Calculated properties

1. Ag2NaInBr4 (P2/m): rev-vdW-DF2 (remark: doubtful: it includes the strain energy of another functional's geometry) formation energy -0.95 eV atom⁻¹